First-principles data

| Crystal | Space group | Theory | Elastic constant (C11) [GPa] | Elastic constant (C12) [GPa] | Elastic constant (C13) [GPa] | Elastic constant (C33) [GPa] | Elastic constant (C44) [GPa] | Elastic constant (C14) [GPa] |
|---|---|---|---|---|---|---|---|---|
| rhombohedral Bi<sub>2</sub>TeSe<sub>2</sub> | R3m | r2SCAN+rVV10 | 81.0 | 22.3 | 18.9 | 34.3 | 18.0 | -9.2 |